Simulation summary

Crystal, Symmetry, Case, Theory, Calculated direct band gap [eV]
trigonal ordered Cd₀.₅Zn₀.₅Te, P3m1, -, HSE06@PBE, 1.354
monoclinic GeHf₃N₈Sn₄, Pm, +0.5% (100) biaxial strain, LDA, 1.639
NaLaZr2O6, I-42m, +3% biaxial strain in the (001) plane, HSE06@PBE, 5.424
tetragonal AlGa₂Sb₃, I-4m2, -, HSE06@PBE, 1.021